Tl<sub>2</sub>BaCr<sub>2</sub>O<sub>8</sub> (space group R-3m) | r2SCAN | calculated least direct gap with spin-orbit coupling 2.74 eV
K<sub>2</sub>OsO<sub>2</sub>(OH)<sub>4</sub> (space group I4/mmm) | r2SCAN | calculated least direct gap with spin-orbit coupling 0.61 eV
Sr<sub>2</sub>Sb<sub>3</sub> (space group P2<sub>1</sub>/c) | r2SCAN+rVV10 | calculated least direct gap with spin-orbit coupling 0.48 eV
KCd<sub>2</sub>IO<sub>6</sub> (space group R3) | r2SCAN | calculated least direct gap with spin-orbit coupling 1.88 eV
PbMgSnBr<sub>6</sub> (space group P4<sub>2</sub>nm) | r2SCAN+rVV10 | calculated least direct gap with spin-orbit coupling 2.47 eV
Tl<sub>3</sub>BiPa<sub>2</sub>O<sub>9</sub> (space group P-3m1) | r2SCAN | calculated least direct gap with spin-orbit coupling 1.47 eV
Tl<sub>3</sub>YAc<sub>2</sub>Te<sub>6</sub> (space group C2/m) | r2SCAN+rVV10 | calculated least direct gap with spin-orbit coupling 1.63 eV
Ca<sub>6</sub>PN<sub>2</sub>I<sub>3</sub> (space group C2/m) | r2SCAN+rVV10 | calculated least direct gap with spin-orbit coupling 2.41 eV
SrSn<sub>3</sub>Cl<sub>8</sub> (space group Pm-3m) | r2SCAN+rVV10 | calculated least direct gap with spin-orbit coupling 3.29 eV
Rb<sub>3</sub>OI (space group P6<sub>3</sub>/mmc) | r2SCAN+rVV10 | calculated least direct gap with spin-orbit coupling 1.08 eV
Tl<sub>3</sub>ScSe<sub>3</sub> (space group P2<sub>1</sub>/m) | r2SCAN+rVV10 | calculated least direct gap with spin-orbit coupling 1.24 eV
YGaSnBr<sub>6</sub> (space group P4<sub>2</sub>nm) | r2SCAN+rVV10 | calculated least direct gap with spin-orbit coupling 2.59 eV
Ca2PbSi3O9 (space group P-1) | r2SCAN | calculated least direct gap with spin-orbit coupling 4.60 eV
K<sub>2</sub>W<sub>3</sub>O<sub>9</sub>(TeO<sub>3</sub>) (space group P2<sub>1</sub>/c) | r2SCAN | calculated least direct gap with spin-orbit coupling 2.78 eV
NaBiHgF<sub>6</sub> (space group P3) | r2SCAN | calculated least direct gap with spin-orbit coupling 4.07 eV
PtP<sub>2</sub> (space group Pnnm) | r2SCAN | calculated least direct gap with spin-orbit coupling 1.32 eV